Calculations on Ru on Al's site in CuAu-ordered GaAlAs2 (space group P-4m2) (an ordered alloy) with DFT-r2SCAN yield a nearest-neighbor Ru-As distance (charge state +1) of 2.37 Å, a distance of the Ru atom from the lattice site, charge +1 of 0.04 Å, a nearest-neighbor Ru-As distance (charge state 0) of 2.39 Å, a distance of the Ru atom from the lattice site, charge 0 of 0.07 Å, a nearest-neighbor Ru-As distance (charge state -2) of 2.42 Å and a distance of the Ru atom from the lattice site, charge -2 of 0.00 Å.